With HSE06, we obtain for intermetallic Ba2ZnAl2 (010) (#71) (film thickness 6.8 Å) (remark: doubtful: it includes the strain energy of another functional's geometry) a surface energy of 0.6 J m-2.
With SOGGA, we obtain for the (10-10) surface plane of kotulskite (PdTe) (film thickness 14.4 Å) a surface energy of 0.6 J m-2.
Calculations on intermetallic Mg6Ir2Ag (0001) (#164) (film thickness 8.5 Å) with r2SCAN yield a surface energy of 1.1 J m-2.
Calculations on intermetallic AgSn (100) (#87) (film thickness 15.9 Å) with r2SCAN yield a surface energy of 0.6 J m-2.
With PET-OMat-S (machine-learned potential), we obtain for VMo4GeSi2 (101) (#140) (film thickness 4.3 Å) a surface energy of 2.0 J m-2.
With PBEsol, we obtain for ordered Mg0.2Cd0.8Te (11-20) (#160) (film thickness 6.9 Å) a surface energy of 0.3 J m-2.
With PBEsol, we obtain for intermetallic YNiZn3 (010) (#11) (film thickness 6.0 Å) a surface energy of 1.4 J m-2.
With optPBE-vdW, we obtain for intermetallic Mg2PtPd3 (010) (#65) (film thickness 12.1 Å) (remark: doubtful: it includes the strain energy of another functional's geometry) a surface energy of 1.4 J m-2.
Calculations on the (11-20) surface plane of lithium barium phosphide LiBaP (#194) (film thickness 9.0 Å) with vdW-DF3-opt2 (remark: doubtful: it includes the strain energy of another functional's geometry) yield a surface energy of 0.8 J m-2.
With r2SCAN, we obtain for intermetallic CaY2Pd (110) (#123) (film thickness 7.5 Å) a surface energy of 0.8 J m-2.
With WC, we obtain for the (100) surface of BeCdSe2 (Pmn21) (7.8 Å film) (remark: doubtful: it includes the strain energy of another functional's geometry) a surface energy of 0.5 J m-2.
Calculations on intermetallic Ti5Co3Al2 (110) (#123) (film thickness 8.1 Å) with EAM (force field) yield a surface energy of 1.5 J m-2.
Calculations on intermetallic TiCoAl (001) (#63) (film thickness 8.0 Å) with HSE06 (remark: doubtful: it includes the strain energy of another functional's geometry) yield a surface energy of 2.3 J m-2.
With r2SCAN, we obtain for intermetallic Nb2Au (100) (#129) (film thickness 10.1 Å) a surface energy of 2.2 J m-2.
Calculations on the (100) surface plane of hafnium cobalt silicide HfCoSi (#129) (film thickness 5.5 Å) with r2SCAN yield a surface energy of 2.7 J m-2.
Calculations on Heusler TiPd2Al (110) (#225) (film thickness 19.7 Å) with optB86b-vdW (remark: doubtful: it includes the strain energy of another functional's geometry) yield a surface energy of 1.7 J m-2.